Simulation summary

When Au3 Pt1 (P4/mmm) is calculated with EAM (force field) (remark: without LO-TO splitting), the highest-frequency Γ mode without LO–TO splitting is 129 cm^-1.
We ran r2SCAN meta-GGA on Sc2RuNi (P4/mmm) (at 10 GPa) and found that its min. optical phonon freq. at Γ (imag. as negative) is 156.6 cm^-1.
When InGa2Al3Sb6 (P3m1) is calculated with DFT-LDA, the volume is 29.0 A^3/atom.
When Cu1 Ir1 Sr1 Zn1 (R3m) is calculated with DFT (PBEsol) (remark: without LO-TO splitting), the highest-frequency Γ mode without LO–TO splitting is 246 cm^-1.
When Ag2 Ba2 F2 Se1 Te1 (P4mm) is calculated with PET-MAD-S 1.6 (machine-learned potential), the bulk modulus is 48 GPa.
When Au3 Cr1 (Pm-3m) is calculated with AM05 (remark: without LO-TO splitting), the highest-frequency Γ mode without LO–TO splitting is 186 cm^-1.
When geikielite (MgTiO₃) (R-3) (ε_biax = +3% in the (11-20) plane) is calculated with DFT (PBEsol), the min. optical phonon freq. at Γ (imag. as negative) is 202.3 cm^-1, the average electronic part of the relative permittivity is 4.729 and the mean long-wavelength refractive index is 2.175. When unstrained MgTiO3 (geikielite (hexagonal), R-3) is measured, the refractive index is 2.19 (mean index).
When Au2 Ga1 In1 Se4 (I-42m) is calculated with HSE06 hybrid DFT, the calculated bandgap energy is 0.00 eV.
When Hg1 P2 (I4₁22) is calculated with DFT (PBEsol), the volume is 21.8 A^3/atom.
We ran r2SCAN meta-GGA on Ba2 Ca1 Sb2 Sr1 (P-4m2) (remark: without LO-TO splitting) and found that its highest-frequency Γ mode without LO–TO splitting is 171 cm^-1.
We ran MACE-MPA-0 (machine-learned potential) on La1 Mg1 Ni1 Si2 (I-4m2) and found that its elastic stiffness c44 is 67.04 GPa, its Poisson's ratio from the Hill-averaged bulk and shear moduli is 0.238, its longitudinal acoustic velocity (polycrystalline average) is 5.975 km s⁻¹, its polycrystalline shear wave velocity is 3.502 km s⁻¹ and its elastic Debye temperature θD is 436.6 K.
When Sn3S2Se4 (P3m1) (+1% uniaxial strain along [0001]) is calculated with HSE06+D3(BJ), the calculated Eg (direct) is 1.714 eV, the elastic strain energy is 0.262 meV/atom and the applied uniaxial stress (σ > 0 for tension) is 0.346 GPa.
When Si4 Ta1 Ti1 (F222) is calculated with DFT (PBEsol), the volume is 14.0 A^3/atom.
When Cd4 S1 Se2 Te1 (I-42m) is calculated with r2SCAN meta-GGA, the reciprocal of the direction-averaged inverse hole effective mass is 0.266 m_e.
When Ge1 Sb2 Se4 (R-3m) is calculated with rVV10 (remark: without LO-TO splitting), the highest-frequency Γ mode without LO–TO splitting is 192 cm^-1.
We ran rVV10 on Ga1 Sb3 Se4 Te2 (R3m) and found that its density of states N(E) averaged over approximately EF ± 0.2 eV is 0.116 states/eV per atom.
We ran evGW0@r2SCAN on As2 B3 Sb1 (P3m1) (ε_biax = -2.25% in the (10-10) plane) and found that its calculated bandgap energy is 1.07 eV.
When Cd1 Hg2 Mg3 Se6 (C2/m) (in the Mg₃CdHg₂S₆ lattice) is calculated with HSE06 hybrid DFT, the min. optical phonon freq. at Γ (imag. as negative) is 23.85 cm^-1.
When NaBa4CuC2O10 (I-42m) (at 3 GPa) is calculated with PBEsol+DMFT, the largest lasting magnetic moment of any d shell in the paramagnetic regime is 0.014 μB and the max. d-shell μ_inst is 0.812 μB.
We ran r2SCAN+rVV10 on RhCo5 (P4/mmm) and found that its magnetic moment is 1.71 μ_B/atom.
When C3 Hf1 Nb1 Ta1 (I4mm) is calculated with SevenNet-l3i5 (machine-learned potential), the polycrystalline shear modulus in the Voigt-Reuss-Hill approximation is 164.1 GPa, the E_VRH is 411.7 GPa, the elastic stiffness c11 is 491.3 GPa, the elastic stiffness c12 is 235.1 GPa, the elastic stiffness c13 is 114.5 GPa and the elastic stiffness c33 is 599.7 GPa.
When As1 B4 P1 Sb2 (Amm2) is calculated with WC, the reciprocal of the direction-averaged inverse hole effective mass is 0.232 m_e.
We ran HSE06 hybrid DFT on Ag2 Mg1 Y1 (Fm-3m) (remark: doubtful: it includes the strain energy of another functional's geometry) and found that its formation energy per atom is -0.30 eV atom⁻¹.
When Cs1 In2 Rb3 Te4 Tl2 (Pm) is calculated with HSE06 hybrid DFT, the volume is 44.0 A^3/atom.
We ran DFT (PBEsol) on C2 N1 Ru1 W2 (Amm2) (remark: without LO-TO splitting) and found that its highest-frequency Γ mode without LO–TO splitting is 738 cm^-1.
We ran PET-MAD-S 1.6 (machine-learned potential) on La1 Na1 Te2 (R-3m) and found that its min. optical phonon freq. at Γ (imag. as negative) is 87.51 cm^-1.
We ran TM on Nb1 Pt1 Ru2 (P4/mmm) and found that its volume is 14.7 A^3/atom.
We ran DFT (PBEsol) on F6 Na2 Zr1 (P-62m) and found that its bulk modulus is 64 GPa.
We ran r2SCAN meta-GGA on Hg1 O4 W1 Zn1 (Cc) and found that its formation energy per atom is -1.73 eV atom⁻¹.
When C7 Si9 (R3m) is calculated with DFT-LDA (remark: doubtful: it includes the strain energy of another functional's geometry), the formation energy per atom is 0.51 eV atom⁻¹.
When C4 Si2 Ta1 Ti1 (P3m1) is calculated with MACE-MPA-0 (machine-learned potential), the volume is 12.1 A^3/atom.
We ran DFT (PBEsol) on Al1 Ge2 O6 Ta1 (Pmm2) (remark: without LO-TO splitting) and found that its highest-frequency Γ mode without LO–TO splitting is 760 cm^-1.